Within r2SCAN+U shifted to the HSE06 gap, rubidium uranium oxide (RbU2O6) [Imma] is found to have a static refractive index n(0) of 1.94, an ion-clamped dielectric constant of 3.76, an index of refraction at 589 nm of 2.00, an optical birefringence (λ → ∞) of 0.015, a birefringence value (Δn) at λ = 589 nm of 0.011 and a reciprocal dispersive power of 21.
potassium lanthanum uranium sulfide (K3La3US8) [R-3m] was studied in r2SCAN+rVV10 shifted to the HSE06 gap, where its ordinary refractive index at 589 nm equals 2.19 and its index of refraction for c-polarized light (589 nm) equals 1.98.
Within r2SCAN+rVV10, rubidium potassium neptunium sulfide (Rb3K2NpS6) [C2/m] is found to have a NN Np–S separation of 2.51 angstrom, a NN K–S separation of 3.15 angstrom and a NN Rb–S separation of 3.21 angstrom.
Within r²SCAN, intermetallic PdCu2Ga2 [C2/m] is found to have a stiffness matrix element C44 of 84.0 GPa, a stiffness matrix element C55 of 48.7 GPa, a stiffness matrix element C66 of 77.9 GPa, a stiffness matrix element C15 of 1.8 GPa, a stiffness matrix element C25 of 10.4 GPa and a stiffness matrix element C35 of -24.4 GPa.
Within r²SCAN, HfTiNi4Al2 [P4/mmm] is found to have an interband ε_2 at 3 eV of 14 and an interband ε_2 at 5 eV of 11.
Within r2SCAN+rVV10, strontium calcium titanium sulfide (Sr3Ca3TiS8) [R-3m] is found to have a stiffness matrix element C11 of 96.6 GPa, a stiffness matrix element C12 of 28.9 GPa, a stiffness matrix element C13 of 35.5 GPa, a stiffness matrix element C33 of 99.3 GPa, a stiffness matrix element C44 of 42.4 GPa and a stiffness matrix element C14 of -9.8 GPa.
Within r2SCAN+rVV10, C16H11Cl2CuN3O2 [P-1] is found to have a ΔE_f of -0.15 eV atom⁻¹.
Within HSE, CsAg2PSe4 [I222] is found to have a theoretical minimum direct energy gap of 1.63 eV and a theoretical band gap with SOC of 1.63 eV.
indium chromium oxide (InCrO4) [Cmcm] was studied in r2SCAN+U, where its mean-field estimate of the ordering temperature equals 16 K, its Curie–Weiss temperature equals 9.9 K, its magnon bandwidth W equals 16 meV, its max. magnon speed equals 2.0 km s⁻¹ and its minimum magnon velocity v_min equals 0.22 km s⁻¹.
Within r²SCAN, strontium aluminum silicide (Sr2Al2Si3) [C2/m] is found to have a mean Bader charge on strontium atoms of 1.37 e, a mean Bader charge on aluminum atoms of 1.69 e and a mean Bader charge on silicon atoms of -2.04 e.
Within r²SCAN, lutetium nickel boride (Lu3Ni7B2) [P6_3/mmc] is found to have a reflectance at 450 nm of 52 %, a reflectance at 550 nm of 57 %, a reflectance at 633 nm of 60 % and a reflectance at 650 nm of 60 %.
Within r²SCAN, intermetallic YbPuRu2 [R-3m] is found to have an EFG V_zz (Ru) of 14.2 ×10²¹ V/m², an EFG asymmetry parameter η at the Ru site of 0.00, an absolute value of the nuclear quadrupole coupling constant of ruthenium of 158 MHz and a highest Ru NQR frequency of 47.4 MHz.
Within r²SCAN, titanium zinc tin carbide (Ti4ZnSnC2) [P-6m2] is found to have an avg. Bader vol. (Ti) of 10.0 Å^3, an avg. Bader vol. (Zn) of 22.2 Å^3, an avg. Bader vol. (Sn) of 25.3 Å^3 and an avg. Bader vol. (C) of 13.5 Å^3.
BaIr [P63/mmc] was studied in r2SCAN+rVV10, where its Ir–Ir nearest-neighbor distance equals 2.52 angstrom and its NN Ba–Ir separation equals 3.30 angstrom.
SrNiSiN [P4/nmm] was studied in r²SCAN, where its stiffness matrix element C11 equals 158 GPa, its stiffness matrix element C12 equals 79.1 GPa, its stiffness matrix element C13 equals 81.0 GPa, its stiffness matrix element C33 equals 203 GPa, its stiffness matrix element C44 equals 52.6 GPa and its stiffness matrix element C66 equals 67.4 GPa.
Within r²SCAN, Rb2Pu(BO3)2 [R-3m] is found to have a conduction-band density-of-states effective mass of 3.8 mₑ, an effective density of states at the conduction band edge at 300 K of 1.8e+20 cm^-3, an energy difference from the first conduction band to the next with the same spin of 0.26 eV, an energy separation to the opposite-spin conduction band minimum of 0.99 eV, a hole mass of 2.2 mₑ and a hole density-of-states effective mass of 3.1 mₑ.
Within r²SCAN, lanthanum manganese nickel silicide (LaMnNiSi2) [I-4m2] is found to have a ΔE_f of -0.69 eV atom⁻¹.
Within r²SCAN, europium ruthenium silicide (EuRu2Si2) [I4/mmm] is found to have a cell volume per atom of 17.4 A^3/atom.
cesium plutonium tantalum oxide (Cs2PuTa3O12) [R-3m] was studied in r2SCAN shifted to the HSE06 gap, where its theoretical absorption onset relative to the band gap equals 0.25 eV, its direct absorption edge (α = 10 μm⁻¹) equals 3.11 eV, its direct optical absorption coefficient α at λ = 589 nm equals 0.00 per μm and its theoretical maximum power conversion efficiency of a 0.5 μm thick solar cell from direct absorption equals 8.8 %.
Within r2SCAN+rVV10, the 121Sb nuclear gamma resonance (NGR) spectrum of holmium antimonide (Ho2Sb5) [P2_1/m] is found to have an average isomer shift relative to InSb of -0.89 mm/s.
Within r²SCAN, palladium indium phosphide (Pd8In2P) [P4/mmm] is found to have a ρλ along the worst axis of 35.2 ×10⁻¹⁶ Ω m².
rhodium hafnium silicide (Rh2HfSi) [Cmcm] was studied in r²SCAN, where its EFG V_zz (Rh) equals 8.03 ×10²¹ V/m², its EFG asymmetry parameter η at the Rh site equals 0.32, its EFG V_zz (Hf) equals -8.25 ×10²¹ V/m², its EFG asymmetry parameter η at the Hf site equals 0.24, its absolute value of the nuclear quadrupole coupling constant of hafnium equals 673 MHz and its highest Hf NQR frequency equals 143 MHz.
Mn7Sb10O18Br8 [P-1] was studied in r2SCAN+U+rVV10, where its Neel temperature equals 6.3 K, its mean-field estimate of the ordering temperature equals 24 K, its Curie–Weiss temperature equals -21 K, its magnon bandwidth W equals 2.7 meV and its max. magnon speed equals 0.92 km s⁻¹.
Within r2SCAN+rVV10 shifted to the HSE06 gap, gallium tin selenide (Ga2SnSe4) [Cccm] is found to have an a-axis refractive index at 589 nm of 3.39, a n_b(589 nm) of 3.59 and an index of refraction for c-polarized light (589 nm) of 3.88.